Calculations on orthorhombic Mo2VSnS8 (Imm2) with r2SCAN (remark: doubtful: it includes the strain energy of another functional's geometry) yield a ΔEf of -0.71 eV/atom.
Calculations on Na3HClF (C2/m) with r2SCAN yield a ΔEf of -1.70 eV/atom.
With PBEsol, we obtain for orthorhombic Cu3Ag2Cd (Cmmm) a ΔEf of 0.08 eV/atom.
With PBEsol, we obtain for tetragonal Fe6Co3PtNi2 (P4/mmm) a ΔEf of 0.00 eV/atom.
With vdW-DF3-opt1, we obtain for monoclinic Cd2MgZn3S6 (Pm) (remark: doubtful: it includes the strain energy of another functional's geometry) a ΔEf of -0.92 eV/atom.
With rev-vdW-DF2, we obtain for orthorhombic TlAg3Al2F10 (Pmm2) a ΔEf of -2.31 eV/atom.
With rev-vdW-DF2, we obtain for monoclinic InGa5TeS5 (Cm) a ΔEf of -0.62 eV/atom.
Calculations on orthorhombic Sr4IrRuO8 (Cmmm) with PBEsol (remark: doubtful) yield a ΔEf of -2.12 eV/atom.
With optB86b-vdW, we obtain for a 2D slab of rhombohedral Pt3PdSe8 (R-3m) (1-layer) (remark: doubtful: it includes the strain energy of another functional's geometry) a ΔEf of -0.23 eV/atom.
With BEEF-vdW, we obtain for tetragonal Co3Pt5 (P4/mmm) (remark: doubtful: it includes the strain energy of another functional's geometry) a ΔEf of -0.06 eV/atom.
Calculations on tetragonal Co2NiAl (I-4m2) with MACE-MPA-0 (machine-learned potential) yield a ΔEf of -0.26 eV/atom.
With MS1, we obtain for monoclinic HfZr2NbS8 (C2/m) (remark: doubtful: it includes the strain energy of another functional's geometry) a ΔEf of -1.44 eV/atom.
With r2SCAN, we obtain for ScLiHfSe4 (Imma) a ΔEf of -1.72 eV/atom.
Calculations on monoclinic Mg2Cd2Zn4Te5Se3 (Pm) with SOGGA (remark: doubtful: it includes the strain energy of another functional's geometry) yield a ΔEf of -0.51 eV/atom.
With SevenNet-0 (machine-learned potential), we obtain for orthorhombic Ag2GeTe3 (Imm2) a ΔEf of -0.11 eV/atom.
With HSE06, we obtain for trigonal Ba3TaTi2O9 (P-3m1) a ΔEf of -3.17 eV/atom.
Calculations on Ba2Mg2AlGa (Imma) with PBEsol yield a ΔEf of -0.23 eV/atom.
Calculations on hexagonal La3Rh2NiSn3 (P-62m) with r2SCAN yield a ΔEf of -0.85 eV/atom.
With r2SCAN+rVV10, we obtain for Ni3Sn2 (R-3m) (remark: doubtful: it includes the strain energy of another functional's geometry) a ΔEf of -0.21 eV/atom. Measurements on Ni3Sn2 (phase not stated) find a formation enthalpy of -155 kJ/mol (293 K).
With r2SCAN, we obtain for monoclinic Hf4Ti2SiGe3 (Cm) a ΔEf of -0.65 eV/atom.
Calculations on rhombohedral CoPt2Ni4 (R3m) with PBEsol yield a ΔEf of 0.04 eV/atom.
With r2SCAN, we obtain for rhombohedral Y8C3N (R-3m) a ΔEf of -0.68 eV/atom.
Calculations on SrCa3Zr4O12 (P-42m) with MACE-MPA-0+D3(BJ) (machine-learned potential) yield a ΔEf of -3.44 eV/atom.
With OFR2, we obtain for rhombohedral Pd2Sn4Sb (R-3m) (remark: doubtful: it includes the strain energy of another functional's geometry) a ΔEf of -0.24 eV/atom.
Calculations on In3Al2NP4 (Cm) with r2SCAN yield a ΔEf of -0.46 eV/atom.
With r2SCAN+D3(BJ), we obtain for rhombohedral Ba3SiS4O (R3m) a ΔEf of -2.25 eV/atom.
Calculations on monoclinic Pt8AgPd3Ge4 (Cm) with r2SCAN yield a ΔEf of -0.32 eV/atom.
With optPBE-vdW, we obtain for tetragonal Cs2NiPdC4N4Br2 (I4/mmm) a ΔEf of -0.43 eV/atom.
Calculations on monoclinic MgAgInSe3 (Cm) with PET-OMat-S (machine-learned potential) yield a ΔEf of -0.69 eV/atom.
Calculations on orthorhombic ZrTa2Ge6 (C222) with TPSS (remark: doubtful: it includes the strain energy of another functional's geometry) yield a ΔEf of -0.43 eV/atom.
With r2SCAN-L, we obtain for monoclinic Sn6Se5 (C2/m) (remark: doubtful: it includes the strain energy of another functional's geometry) a ΔEf of -0.28 eV/atom.
Calculations on tetragonal hafnium germanate (HfGeO4) (P4/nbm) with r2SCAN+D3(BJ)-ATM yield a ΔEf of -2.82 eV/atom.